Compound; Space group; Functional; Remark; ΔEf [eV/atom]
Ag2Cu3; R-3m; PBEsol; -; 0.11
tetragonal Co3ZrSc2; P4/mmm, #123; r²SCAN; doubtful; -0.36